Simulation summary

| Formula | Space group | Case | Functional | Result |
|---|---|---|---|---|
| Sn<sub>2</sub>Pd<sub>2</sub>Ba | C2/m, #12 | - | r²SCAN | softest optical mode frequency at q = 0 (negative if unstable) 49.64 cm⁻¹ |
| BaS<sub>3</sub> | Aea2, #41 | - | PET-OMat-S+D3(BJ) (machine-learned potential) | softest optical mode frequency at q = 0 (negative if unstable) 58.74 cm⁻¹ |
| AgKC<sub>2</sub> | P4/mmm, #123 | - | HSE06 | softest optical mode frequency at q = 0 (negative if unstable) 66.72 cm⁻¹ |
| orthorhombic tridymite (SiO<sub>2</sub>) | C222<sub>1</sub>, #20 | -0.8% uniaxial strain parallel to [100] | r²SCAN | softest optical mode frequency at q = 0 (negative if unstable) 54.52 cm⁻¹ |
| CrMgBa<sub>2</sub>O<sub>6</sub> | I4/mmm, #139 | with the lattice vectors of Sr<sub>2</sub>MgCrO<sub>6</sub> | PET-MAD-S 1.6 (machine-learned potential) | softest optical mode frequency at q = 0 (negative if unstable) 150.1 cm⁻¹ |
| La2PtCuGe2 | P-6m2 | - | PBEsol | softest optical mode frequency at q = 0 (negative if unstable) 34.41 cm⁻¹; phonon-limited basal-plane resistivity at 300 K 75.98 uOhm cm; c-axis ρ<sub>e</sub>-ph at 300 K 653.7 uOhm cm; λ<sub>e</sub>-ph 0.984; electronic mean free path ℓ at 300 K 2.733 nm |
| Sr3Ga3Ge2SbO14 | P321 | - | HSE06 | softest optical mode frequency at q = 0 (negative if unstable) 45.82 cm⁻¹ |
| Al3BNP3 | Cm | at 6 GPa | HSE06 | softest optical mode frequency at q = 0 (negative if unstable) 104.2 cm⁻¹ |